With DFT-r2SCAN, we obtain for Hf3ZrO(201) surface in Cm, No. 8 a γ_surf of 2.0 J m⁻².

With DFT-r2SCAN, we obtain for PtGa(100) surface in P2_13, No. 198 a γ_surf of 1.1 J m⁻².

Calculations on the (100) surface of BaHfW2O6 in Amm2 with DFT-r2SCAN (remark: may be polar) yield a γ_surf of 1.3 J m⁻².

With DFT-r2SCAN, we obtain for the (100) surface of VWMn2Fe2AlSi in P-4m2 (no spin) a γ_surf of 3.2 J m⁻².